crystal	system	functional	remark	initial-state Ga 2p binding-energy shift (relative to the mean line inside the Al0.25Ga0.75N) [eV]
Al₂O₃-on-Al₀.₂₅Ga₀.₇₅N heterostructure with (0001) substrate orientation	model's only Ga atom bonded to three N and one H in the Al0.25Ga0.75N in a stack	PBEsol on HSE06 geometries	atoms' shifts narrowly missed their lab check; one small model of the interface; the glass has partly ordered	-0.18